First-principles data

Formula, System, Functional, Remark, Result
BH2OC(CF3)(CHC(CF3)(O)) adsorbate on Cu(111), -, optB88-vdW//rev-vdW-DF2, "the same calculation in rev-vdW-DF2 missed its lab check; some starts fell apart, so it may be short-lived", "Ead (negative = bound) -0.27 eV; E_f vs. BH3(g), H2O(g), CH4(g), HF(g) and H2(g) 7.70 eV"
surface-bound AlH(CH3)Cl on aluminum-terminated θ-CuAl2(001), -, rev-vdW-DF2, this method missed its lab check, "Ead (negative = bound) -1.75 eV; formation energy relative to Al(s), CH4(g), HCl(g) and H2(g) -1.77 eV"
H2S* on hexagonal La2O3(0001) hydroxylated to 10.0 OH per nm², "coverage 0.83 × 10¹⁴ cm⁻², molecular state", r2SCAN+rVV10, "not checked against measurements; one of several forms of this termination; the surface is metastable, as it has a lower form; at best metastable, as a reacted form is lower in r2SCAN+rVV10", "energy of adsorption, negative when adsorption is favorable -0.54 eV"
"PH3* on NiSi(010) (Ni/Si termination, cell with b < a < c)", -, r2SCAN+rVV10//rev-vdW-DF2, the same calculation in rev-vdW-DF2 missed its lab check, Ead (negative = bound) -1.16 eV
NH2 adsorbed on bare Rh(111), "coverage 1.01 per nm², intact", vdW-DF2, the same calculation in r2SCAN+rVV10 missed its lab check, "energy of adsorption, negative when adsorption is favorable -2.49 eV"
"CO2 adsorbed on bare α-quartz SiO2(0001), closed by siloxane bridges", "coverage 0.70 per nm², intact", RPBE-D3//r2SCAN+rVV10, not checked against measurements, "energy of adsorption, negative when adsorption is favorable -0.19 eV"
MeOH adsorbed on bare anatase TiO2(101), "coverage 0.86 per nm², intact", r2SCAN+rVV10, -, "energy of adsorption, negative when adsorption is favorable -1.18 eV"
Ge(100)-(2×1) with one Cl on each dimer atom and adsorbed W(CO)6, "coverage 0.78 × 10¹⁴ cm⁻², molecular state", HSE06-D3//r2SCAN+rVV10, not checked against measurements, "energy of adsorption, negative when adsorption is favorable -0.53 eV"
SiF2 adsorbed on Mo(110) with an O precoverage of 10.7 nm⁻², 1.12 nm² surface supercell, r2SCAN+rVV10//rev-vdW-DF2, "the same calculation in rev-vdW-DF2 missed its lab check on clean surfaces; the layer rearranges into a higher form than its reference, and a lower one may exist; the layer has a lower arrangement that the search missed", Ead (negative = bound) -2.19 eV; weakening of adsorption relative to the clean surface (positive if weaker) 0.70 eV
C2H6 on N-terminated ε-TaN(10-11), -, r2SCAN+rVV10//rev-vdW-DF2, the same calculation in rev-vdW-DF2 missed its lab check, Ead (negative = bound) -0.69 eV; energy of formation from CH4(g) and H2(g) 0.11 eV
"SiH2Me2 adsorbed on hydroxylated α-Al2O3(0001), with 15.3 bridging OH per nm²", "coverage 0.73 × 10¹⁴ cm⁻², molecular state", HSE06-D3//r2SCAN+rVV10, not checked against measurements, "energy of adsorption, negative when adsorption is favorable -0.50 eV"
"octafluorocyclobutane adsorbed on TiN(111), with a full layer of O in the places of the next N", "coverage 1.08 × 10¹⁴ cm⁻², molecular state", vdW-DF2, not checked against measurements; an idealized termination, "energy of adsorption, negative when adsorption is favorable -0.37 eV"
"benzene adsorbed on Si(100)-(2×1), with one OH and one H on each dimer, and every OH on the same side of the row", "coverage 0.85 × 10¹⁴ cm⁻², molecular state", HSE06-D3//r2SCAN+rVV10, not checked against measurements, "energy of adsorption, negative when adsorption is favorable -0.45 eV"
benzaldehyde adsorbed on amorphous HfO2 with 6.7 OH per nm², "coverage 0.84 × 10¹⁴ cm⁻², molecular state", ωB97M-V//r2SCAN+rVV10, "not checked against measurements; one small patch, and a learned potential made the glass", "energy of adsorption, negative when adsorption is favorable -1.48 eV"
"atomic F adsorbed on AlN(10-10), with one F on each top Al and one H on each top N", surface coverage 1.08 /nm², r2SCAN+rVV10, not checked against measurements; a bond of the surface opens, "energy of adsorption, negative when adsorption is favorable -1.90 eV; binding energy relative to ½ F2 (negative = more stable than ½ F2) -1.03 eV"
Hf(NMe2)4 on the clean W(110) surface, "coverage 0.88 × 10¹⁴ cm⁻², molecular state", RPA@PBEsol//r2SCAN+rVV10, "not checked against measurements; the RPA's k-mesh may be too coarse; at best metastable, as a reacted form is lower in r2SCAN+rVV10", "energy of adsorption, negative when adsorption is favorable -3.39 eV"